Q: What does rev-vdW-DF2 give for the band of the bend of SiH bonded to Ge (mixed with the bend of SiH bonded to three Si; one mode per cell) at the reacting site after the step SiH3* → SiH* + H2(g) (at two bonded surface atoms (Ge-SiH3 and Ge-H)) on Si(110) surface with all other sites capped by H (1.3 nm² per periodic cell) (remark: the product may have lower forms)?
A: The harmonic frequency is 589 cm^-1.